Calculated properties

monoclinic HfO2 (space group P21/c), Y on Hf's site next to interstitial Cu, charge -1, spin 1/2, about C1 symmetry, nucleus: Cu with 3 O at 1.94 to 2.19 Å and 4 Hf at 2.57 to 2.75 Å, part of the defect and with the most spin by HSE06 hybrid DFT (remark: transition-metal guests' couplings missed their lab check; this charge is never the stable one) → copper-63 hyperfine interaction along the principal axis of weakest coupling 1961 MHz, ⁶³Cu hyperfine A-tensor eigenvalue with the second-largest absolute value 2012 MHz, ⁶³Cu hyperfine A-tensor eigenvalue with the largest absolute value 2108 MHz, core-polarization contribution to the isotropic hyperfine coupling constant of ⁶³Cu 7.00 MHz
hexagonal La2O3 (space group P-3m1), Cu on La's site, charge +1, spin 1/2, about C1 symmetry, nucleus: Cu with 4 O at 1.84 to 1.88 Å and 2 La at 3.21 Å, part of the defect, 3.65 Å from the atom with the most spin by HSE06 hybrid DFT (remark: transition-metal guests' couplings missed their lab check; a lower, rearranged state exists) → copper-63 hyperfine interaction along the principal axis of weakest coupling 0.89 MHz, ⁶³Cu hyperfine A-tensor eigenvalue with the second-largest absolute value -1.86 MHz, ⁶³Cu hyperfine A-tensor eigenvalue with the largest absolute value -2.21 MHz, core-polarization contribution to the isotropic hyperfine coupling constant of ⁶³Cu 0.16 MHz